Calculated properties

## amorphous Al2O3 film surface with an areal OH density of 7.2/nm², reaction O-H* + AlMe2(OiPr) → O-AlMe2* + iPrOH (AlMe2(OiPr) = isopropoxodimethylaluminium), 1.11 nm² surface unit cell
HSE06-D3(BJ)//r²SCAN+rVV10 results
remark: r2SCAN+rVV10 missed its lab check on barriers; an unconfirmed saddle; includes a surface proton's move; one patch of a glass that a learned potential made; the slab has a lower form
activation barrier (from the adsorbed state): 0.25 eV

## Si0.5Ge0.5(100)-(2×1) with the dangling bond of each dimer atom saturated by one Cl, reaction Cl* + SiH2Cl2 → H* + SiHCl3, 1.22 nm² surface unit cell
rev-vdW-DF2//r²SCAN+rVV10 results
remark: r2SCAN+rVV10 missed its lab check on barriers; one random arrangement of the alloy
activation barrier (from the adsorbed state): 1.27 eV
transition-state energy (relative to the separated reactants): 1.04 eV

## hydroxylated TiO2 (anatase) (001), 4.7 terminal OH/nm^2, reaction O-H* + O-Ti(OiPr)3* → (O)2Ti(OiPr)2* + iPrOH (later ligand exchange; following O-H* + Ti(OiPr)4 → O-Ti(OiPr)3* + iPrOH; the grafted Ti is bonded to one O and one OH of the surface), surface cell area 1.28 nm²
RPBE//r²SCAN+rVV10 results
remark: r2SCAN+rVV10 missed its lab check on barriers
activation barrier: 0.01 eV
reverse barrier (from the adsorbed products): 0.06 eV
overall barrier (largest rise from any state to a later one, desorption included): 0.20 eV

## otherwise H-terminated Si(001)-2×1 with +3.0% in-plane strain, reaction Cl* + H* → HCl(g) (recombinative desorption; both atoms leave one Si atom) with both atoms from the first of two neighbouring top atoms that aren't dimerised (SiH-Cl and SiH-H), surface cell area 2.51 nm²
r²SCAN+rVV10 results
remark: this method missed its lab check on barriers
activation barrier: 2.75 eV
reverse barrier (from the adsorbed products): 0.49 eV

## bare Cu(111), reaction SiMe3(NHSiMe3) → SiMe3* + NHSiMe3* (SiMe3(NHSiMe3) = hexamethyldisilazane), 0.88 nm² cell
r²SCAN+rVV10 results
remark: this method missed its lab check on barriers; crowded by its periodic images
activation barrier (from the adsorbed state): 1.54 eV
transition-state energy (relative to the separated reactants): 0.72 eV

## OH-covered SiO2 (0001) surface (α-quartz model) with 9.7 silanediol-type hydroxyls per nm², counted as OH, etch step (*O)SiF3 + HCl(g) → *OH + SiClF3(g) (HCl breaking the last Si-O back bond; once the site has reacted with 1 HF), surface unit cell of 1.44 nm²
rev-vdW-DF2//r²SCAN+rVV10 results
remark: r2SCAN+rVV10 missed its lab check on barriers
activation barrier (from the adsorbed state): 1.60 eV
transition-state energy (relative to the separated reactants): 1.34 eV
reverse barrier (from the adsorbed products): 1.55 eV
overall barrier (largest rise from any state to a later one, desorption included): 1.60 eV

## amorphous HfO2 film surface carrying 6.7 fluorine atoms per nm², ligand transfer F* + Si(CH3)4 → CH3* + SiF(CH3)3, which hands CH3 to a top Hf atom (originally bonded to 5 F and 1 O), surface unit cell of 1.19 nm²
ωB97M-V//r²SCAN+rVV10 results
remark: r2SCAN+rVV10 missed its lab check on barriers; one patch of a glass that a learned potential made; the surface is metastable, as it has a lower form
activation barrier (from the adsorbed state): 1.95 eV
transition-state energy (relative to the separated reactants): 1.24 eV
reverse barrier (from the adsorbed products): 1.12 eV
overall barrier (largest rise from any state to a later one, desorption included): 1.95 eV

## amorphous Si3N4 with 4.3 NH2 and 4.3 NH per nm², reaction N-H* + MoO2(acac)2 → N-MoO2(acac)* + Hacac (MoO2(acac)2 = bis(acetylacetonato)dioxomolybdenum) at a full inhibitor layer of acetic acid (bound by AcOH + NH2* → C2H3O2* + NH3; 4.3 per nm²), less one molecule per cell,, 1.16 nm² cell
HSE06-D3(BJ)//r²SCAN+rVV10 results
remark: not checked against measurements; crowded by its periodic images; its edge-sharing tetrahedra may be unusually reactive; one patch of a glass that a learned potential made; the slab has a lower form
activation barrier (from the adsorbed state): 1.60 eV

## bare (0001) face of ruthenium, reaction Zr(NMe2)4 → C8H23N4Zr* + H* (by C-H scission; Zr(NMe2)4 = tetrakis(dimethylamido)zirconium), 1.01 nm² surface unit cell
rev-vdW-DF2//r²SCAN+rVV10 results
remark: r2SCAN+rVV10 missed its lab check on barriers; crowded by its periodic images
activation barrier (from the adsorbed state): 0.39 eV
transition-state energy (relative to the separated reactants): -2.96 eV

## bare bixbyite In2O3(111), ligand transfer O* + NbCl5 → O-NbCl4* + Cl*, which hands Cl to a top In atom (originally bonded to 5 O), 1.78 nm² cell
HSE06-D3(BJ)//r²SCAN+rVV10 results
remark: not checked against measurements; a higher saddle may lie on the way
activation barrier (from the adsorbed state): 0.98 eV
transition-state energy (relative to the separated reactants): -2.14 eV

## bare Mo(110), reaction Me* + H* → CH4 (ligand's removal by adsorbed hydrogen; following CH4 → Me* + H*), 1.12 nm² cell
RPBE//r²SCAN+rVV10 results
remark: not checked against measurements; a higher saddle may lie on the way
activation barrier: 1.35 eV
reverse barrier (from the adsorbed products): 0.88 eV

## hydroxylated m-ZrO2(-111) with 4.5 bridging OH/nm², reaction hexyne → C6H10* (in which its C bonds to the surface's O; hexyne = 3-hexyne), 1.33 nm² surface unit cell
ωB97M-V//r²SCAN+rVV10 results
remark: r2SCAN+rVV10 missed its lab check on barriers
activation barrier (from the adsorbed state): 1.46 eV
transition-state energy (relative to the separated reactants): 0.60 eV